First-principles data

Hg2MgBe2Se3Te2 (Cm); mTASK; calculated bandgap energy 1.5 eV
tetragonal YOCl (P4/nmm), (100)-oriented surface, film thickness 9.7 Å; HSE06@PBE; calculated bandgap energy 5.7 eV
Ni5Al, film, in (010) orientation,, approx. thickness: 11 Å, orientation: {110} (parent cubic basis); PBEsol; calculated bandgap energy 0.0 eV
Cs2MnBr6 (Fm-3m); HSE06; calculated bandgap energy 1.2 eV
TiRhPtZn (I-4m2), (100)-oriented surface, film thickness 4.0 Å; HSE06; calculated bandgap energy 0.0 eV
Al5P2As3 (C2), (100)-oriented surface, film thickness 13.3 Å; LDA; calculated bandgap energy 0.5 eV
La2NiGaSi2 (Imm2); PBEsol; calculated bandgap energy 0.0 eV
Pt5Pd3 (P4/mmm), (110)-oriented surface, film thickness 7.8 Å; r2SCAN+rVV10; calculated bandgap energy 0.0 eV
RhIn2, film, in (10-10) orientation,, about 13 Å thick, with aluminum in place of the outermost indium; HSE06; calculated bandgap energy 0.0 eV
Li3YAs2 (P-3m1), (10-10) surface, 10.9 Å film; HSE06; calculated bandgap energy 0.7 eV
Rh2NiGe (Fm-3m); HISS; calculated bandgap energy 0.0 eV
RuIrCuAl (P4mm), (110)-oriented surface, film thickness 6.1 Å; HSE06; calculated bandgap energy 0.0 eV